Simulation summary

compound & symmetry & system & theory & remark & result \\
\hline
SiH3Cl adsorbed on the clean RuAl(110) surface & - & 1.00 intact molecules per nm² & r2SCAN+rVV10 & at best metastable, as a reacted form is lower in r2SCAN+rVV10 & deformation energy of the surface 0.05 eV; deformation energy of the adsorbate 0.02 eV; interaction energy of the deformed adsorbate and surface -0.68 eV; nonlocal dispersion term of the adsorption energy -0.27 eV; zero-point energy change on adsorption 0.01 eV; highest harmonic wavenumber of the adsorbate 2259 cm-1 \\
Zn at the Cu(111)/TaN(0001) coincidence interface with N-terminated WC-type TaN & - & solute on the most compressed Cu site, one per 0.66 nm², 4:3 cell match, 30° rotation, TaN strain -0.6% and -0.6% & r2SCAN & not checked against measurements; an idealized interface, with no sites tried inside the TaN & segregation energy from a substitutional site in bulk Cu (negative if bound) -0.02 eV \\
(101) surface of α-cristobalite SiO2 with a single-silanol density of 4.9 nm⁻² & - & Hf atom (in Cl3H2Hf2O3; bonded to 3 O, and to 2 O of the surface) of the adsorbed product of the step Hf-O-H* + HfCl4 → Hf-O-HfCl3* + HCl (earlier: HfCl4 binds at O-H and loses Cl as HCl, then H2O replaces the grafted group's Cl with OH, releasing HCl (three times)), adsorption density 0.61 nm⁻² & HSE06 ΔSCF on r2SCAN+rVV10 geometries & its lab check passed, but had no case like this; its calibration, in a metal, may not carry over; the product may have lower forms; less sure for a transition metal in a compound & core-level Hf 4f7/2 binding energy (from the vacuum level of the adsorbate-free surface, calibrated to one measured line) 23.12 eV \\
bare Pd(111) following hydrogen adsorption, 1.3 × 10¹⁴ cm⁻² H added & - & periodic surface cell, 0.79 nm² in area & r2SCAN+rVV10 & its electronic state is in doubt; r2SCAN+rVV10's magnetism here may be an artefact & mean Bader charge (added H bonded to 3 Pd, in an fcc hollow) -0.11 e; mean H-Pd bond length (added H bonded to 3 Pd, in an fcc hollow) 1.797 Å \\
the aqueous cleavage of the Si-Cl bond of SiCl(OH)2-Cl by OH⁻ & - & 3 further explicit waters, etchant at 1 mol/L, direct path with no adduct & LC-ωPBE-D3(BJ)/SMD//B3LYP-D4 & this method missed its lab check & Gibbs energy of the reactant complex relative to the separated reactants (25 °C) -34.9 kJ/mol; Gibbs energy of the transition state relative to the separated reactants (Si-O forms, Si-Cl breaks and 3 H transfers, 25 °C) 16.1 kJ/mol; Gibbs energy of the product complex relative to the separated reactants (25 °C) -122.1 kJ/mol \\
Al(CH3)2(ads) → Al(CH3)(ads) + CH3(ads) on Mo(321) & - & - & optB88-vdW//rev-vdW-DF2 & the same calculation in rev-vdW-DF2 missed its lab check & activation barrier from the adsorbed reactant 0.03 eV \\
gas-phase reaction CoCp(C2H4)2 → Co(C2H4)2 + Cp & - & - & a collision-limit estimate on CCSD(T)//PBE0-D3(BJ) & not checked against measurements; a large T1 diagnostic; the program warned about an electronic state & log10 of an upper bound on the high-pressure rate constant in s⁻¹ (200 °C) -17.4; log10 of an upper bound on the high-pressure rate constant in s⁻¹ (300 °C) -10.8; log10 of an upper bound on the high-pressure rate constant in s⁻¹ (400 °C) -6.2 \\
N(CH3)3/Pt(111) & - & - & detailed balance with unit sticking on r2SCAN+rVV10//rev-vdW-DF2 & the same calculation in rev-vdW-DF2 missed its lab check on binding energies & log10 of the desorption rate constant in s⁻¹ (200 °C) -0.2; log10 of the desorption rate constant in s⁻¹ (300 °C) 2.8; log10 of the desorption rate constant in s⁻¹ (400 °C) 4.8 \\
gaseous CClBr2 & - & name: dibromochloromethyl radical & binary-encounter-Bethe (BEB) theory on Hartree-Fock orbitals with an ωB97M-V threshold & not checked against measurements & total electron-impact ionization cross section at 10 eV 0.194 Å²; total electron-impact ionization cross section at 12 eV 0.490 Å²; total electron-impact ionization cross section at 15 eV 2.11 Å²; total electron-impact ionization cross section at 20 eV 5.06 Å²; total electron-impact ionization cross section at 30 eV 8.94 Å²; total electron-impact ionization cross section at 50 eV 11.9 Å² \\
the gas-phase reaction CrF3 → CrF2 + F & - & - & a collision-limit estimate on ωB97M(2)//PBE0-D3(BJ) & not checked against measurements & log10 of an upper bound on the high-pressure rate constant in s⁻¹ (200 °C) -33.1; log10 of an upper bound on the high-pressure rate constant in s⁻¹ (300 °C) -24.4; log10 of an upper bound on the high-pressure rate constant in s⁻¹ (400 °C) -18.2 \\
gas-phase SiCl2(OH) fragmenting into SiCl(OH) and atomic chlorine & - & - & r2SCAN-D4//ωB97X-D3(BJ) & not checked against measurements & bond dissociation energy at 0 K 3.03 eV \\
CH3NHCHCH2/Ru(0001) & - & - & detailed balance with unit sticking on optB88-vdW//rev-vdW-DF2 & the same calculation in rev-vdW-DF2 missed its lab check on binding energies & log10 of the desorption rate constant in s⁻¹ (200 °C) -2.1; log10 of the desorption rate constant in s⁻¹ (300 °C) 1.5; log10 of the desorption rate constant in s⁻¹ (400 °C) 4.0 \\
amorphous InGaZnO4 quenched at 270 K/ps & - & Ga atom (bonded to 5 O; 3.85 Å from the defect) at an O vacancy holding one H (charge +1; as H on metal; the missing O was bonded to 2 In and 2 Ga; nearest metals Ga at 1.9 Å, In at 2.2 Å, Ga at 2.6 Å, In at 2.8 Å and In at 3.5 Å) & HSE06 on r2SCAN geometries & such values missed their lab check; a learned potential made the glass & quadrupole coupling C_Q of ⁷¹Ga 21.0 MHz \\
gaseous ZrF4 & - & name: zirconium tetrafluoride & B2GP-PLYP-D3(BJ)//ωB97X-D3(BJ) & - & vertical ionization energy 15.05 eV \\
MoOCl adsorbed on tetragonal MoSi2(110) with mixed Mo/Si termination & - & - & optB88-vdW//rev-vdW-DF2 & the same calculation in rev-vdW-DF2 missed its lab check on binding energies & harmonic free energy of adsorption at 10 Pa (200 °C) -3.88 eV; harmonic free energy of adsorption at 10 Pa (300 °C) -3.59 eV; harmonic free energy of adsorption at 10 Pa (400 °C) -3.29 eV \\
aqueous conversion of [Pb(OH)2(H2O)2] (distorted seesaw, singlet) to [Pb(OH)2] (bent, singlet) & - & water gained or lost referenced to the liquid & LC-ωPBE-D3(BJ)/SMD//B3LYP-D4 with no outer waters & not checked against measurements & standard Gibbs energy change at 25 °C -10.4 kJ/mol \\
an isolated pair of neutral B and Nb atoms & - & lowest electronic state found & scalar-relativistic r2SCAN & - & energy of the next electron configuration found above the lowest (1.3 Å apart) 0.33 eV; energy of the next electron configuration found above the lowest (1.4 Å apart) 0.21 eV; energy of the next electron configuration found above the lowest (1.5 Å apart) 0.28 eV; energy of the next electron configuration found above the lowest (1.6 Å apart) 0.37 eV \\
ZrO2 in the polar orthorhombic Pca2_1 phase & - & (111) epitaxial film, -2% biaxial strain, polarization reversal of 32 formula units along the lowest path found without constraints & r2SCAN+rVV10 & - & volume per cation site (at the transition state) 33.31 Å³; calculated band gap (at the transition state) 4.52 eV \\
the gas-phase reaction GeH3Me → GeH3 + Me & - & - & ωB97M(2)//PBE0-D3(BJ) & - & bond dissociation enthalpy at 298 K 333.0 kJ/mol \\
Ti-site-substituted SrTiO3 in the perovskite structure (1 Zr per 4 f.u.) & - & single-domain (110) thin film, +2% in-plane biaxial strain, P1 structure, pseudocubic notation with a ≤ b, 0 K, strain held fixed & PBEsol & the same calculation in r2SCAN+rVV10 missed its lab check; a very soft mode makes the permittivity uncertain normal to the film; for one orientation of the dopants; the cell is polar, so this may be a frozen ferroelectric's response; omits the quantum motion that keeps real SrTiO3 non-polar & mean static permittivity 75.5; static permittivity normal to the film 84.2; static permittivity along a 103; static permittivity along b 73.1; static permittivity along c 50.1 \\
polar orthorhombic (Pca21) ZrO2 with In on 12.5% of the cation sites and Nb on 12.5% of the cation sites & - & stress-free, one quasi-random Zr24In4Nb4O64 cell, single domain, axis 1 the long one and 3 along the polarization as counted from fluorite & LDA & not checked against measurements & elastic constant C44 82 GPa; elastic constant C55 83 GPa; elastic constant C66 120 GPa \\
gas-phase electron-impact dissociative ionization WO2Br + e⁻ → Br⁺ + WO2 + 2e⁻ & - & - & r2SCAN-D4//ωB97X-D3(BJ) & not checked against measurements & thermochemical threshold energy at 0 K 16.17 eV \\
wurtzite GaN & P6_3mc & vacancy on the N sublattice neighboring a Ca-for-Ga substitution, total magnetization (μB): 1 for q = +1, 0 for q = 0 & HISS + one-dimensional multiphonon theory with HSE06 coupling & from an extrapolated curve; such values missed their lab check badly, and real capture can be far faster & direct multiphonon capture cross-section at 300 K (hole capture at charge 0) 3e-15 cm² \\
gas-phase dissociative electron attachment e⁻ + WMe → W⁻ + CH3 & - & - & r2SCAN-D4//ωB97X-D3(BJ) & not checked against measurements & thermochemical threshold energy at 0 K 1.85 eV \\